Simulation summary

According to rev-vdW-DF2, K3AuO (Pm-3m) has a formation energy from the elements of -0.8 eV/atom.

According to r²SCAN+rVV10, Co3Mn2O6(OH)4 (Cm) has a V/N of 8 A^3/atom.

According to G₀W₀@r²SCAN (with r²SCAN's spin-orbit coupling added), RbScHf2O6 (P-3m1) has a calculated direct QP gap (G₀W₀+SOC) of 6.15 eV and a smallest vertical gap minus band gap by single-shot GW including spin-orbit effects of 0.38 eV.

According to PBE, ErAgSn (P6_3mc) has a volumetric mass density of 9.22 g/cm3, a ΔE vs. competing phases of -81 meV/atom and a total density of states (TDOS) at EF of 0.15 per eV per atom.

At the r²SCAN with independent particles and G0W0's gap, at 589 nm level, RbBe2PS (I4mm) (gap: G0W0, wavelength: 589, thickness: 500) shows a refractive index at 589 nm (for photon energies below the direct gap) of 2.28 and a birefringence at 589 nm (if below the direct band gap) of 0.094.

According to HSE06, TaNbS2Cl6 (Cc) has a calculated E_gap of 2.0 eV.

According to r2SCAN, BaTiO3 (Cmc2_1) has a net magnetization of 0.0 μB per atom.

According to HSE06, Ag3AsI6 (R3) has a calculated E_gap of 2.3 eV.

According to r²SCAN+U, NiVF8 (Pc) (remark: the magnetic order is undecided) has a max. atomic moment of 0.96 Bohr magnetons, a saturation magnetization of 0.09 T and a lowest energy among non-FM spin configurations, referenced to FM of 0.0 meV per magnetic atom.

According to r2SCAN, Mg3CoO4 (Pm-3m) has a V/N of 9 A^3/atom.

At the r²SCAN+U+rVV10 level, K2Mo2O5(C2O4)2·2H2O (P2_1/c) shows a net magnetization of 0.0 μB per atom.

According to HSE06, PdSiBr7 (P-1) has a calculated Eg^dir of 1.47 eV.

According to r2SCAN, La2Y4Os9Al3 (R-3m) has a V/N of 19 A^3/atom.

According to r²SCAN+U, Co3OF4 (Cmcm) has a net magnetization of 0.0 μB per atom.

According to r2SCAN, EuIr5 (P6/mmm) has an incompressibility of 235 GPa.

At the PBE level, Th3Sn2Te2 (I2_13) shows a formation energy from the elements of -0.9 eV/atom.